DFT-r2SCAN predicts that Y2Zr3Si4 (space group P21/c) has a compression modulus of 115 GPa.
DFT-r2SCAN gives rhombohedral Sc$_4$AgAu$_3$ (space group No. 166) an interband part of Im ε(ω) at a photon energy of 0.5 eV of 85, an interband part of Im ε(ω) at a photon energy of 0.75 eV of 31, an interband part of Im ε(ω) at a photon energy of 1 eV of 12, an interband part of Im ε(ω) at a photon energy of 1.25 eV of 7.2, an interband part of Im ε(ω) at a photon energy of 1.5 eV of 7.0 and an interband part of Im ε(ω) at a photon energy of 2 eV of 5.7.
r2SCAN+rVV10 predicts that monoclinic TiOCl$_3$ (space group No. 4) has an energy separation between the two highest valence bands of 0.00 eV.
DFT-r2SCAN predicts that hexagonal Ti$_2$CBi (space group No. 194) has a 6p-projected electron count per Bi site in the occupied bands of 3.5 and an occupied Bi 6p band centre relative to E$_F$ of -3.80 eV.